First-principles data

* (201) YB2C surface (#55), terminated by B over B and Y: r²SCAN average surface stress (f_xx + f_yy)/2 (positive in tension) 0.4 N/m